| Formula | Symmetry | Method | r2SCAN electronic dielectric constant |
|---|---|---|---|
| Bi2TiO5 | Pnma | r2SCAN | 5.32 |
| ScCuS$_{2}$ | #156 | r2SCAN | 9.35 |
| MgGeO$_{3}$ | #61 | r2SCAN | 3.09 |
| scheelite WSrO$_{4}$ | - | r2SCAN | 3.35 |
| Pb8Zr5Ti3O24 | Pm | r2SCAN | 5.76 |
| BeZnO$_{2}$ | #33 | r2SCAN | 3.53 |
| thortveitite (Sc$_{2}$Si$_{2}$O$_{7}$) | - | r2SCAN | 3.33 |
| MoScO$_{4}$ | #12 | r2SCAN | 6.47 |
| Ba2ZrO4 | Pbam | r2SCAN | 4.12 |
| RhLaO$_{3}$ | #62 | r2SCAN | 9.73 |
| stannite-type InZn$_{2}$CuS$_{4}$ | - | r2SCAN | 6.55 |
| Pb$_{3}$SrS$_{4}$ | #123 | r2SCAN | 10.91 |
| Cs$_{2}$CdFeC$_{6}$N$_{6}$ | #225 | r2SCAN | 2.81 |
| ordered Sr$_{0.5}$Ca$_{0.5}$O$_{2}$ | #12 | r2SCAN | 3.17 |
| AlZn$_{2}$AgTe$_{4}$ | #121 | r2SCAN | 7.81 |
| HfBa$_{6}$O$_{8}$ | #225 | r2SCAN | 3.65 |
| Sn$_{2}$Al$_{2}$O$_{7}$ | #15 | r2SCAN | 3.23 |
| Al$_{8}$In$_{3}$SbP$_{12}$ | #1 | r2SCAN | 9.74 |
| alumotantite (TaAlO$_{4}$) | - | r2SCAN | 4.50 |
| GaLiCl$_{4}$ | #14 | r2SCAN | 2.66 |
| ordered Mg$_{0.2}$Hg$_{0.8}$Te | #119 | r2SCAN | 12.90 |
| WY$_{6}$O$_{12}$ | #148 | r2SCAN | 4.21 |
| zircon-type CeSiO$_{4}$ | - | r2SCAN | 5.19 |
| GaLa$_{3}$Se$_{6}$ | #36 | r2SCAN | 6.56 |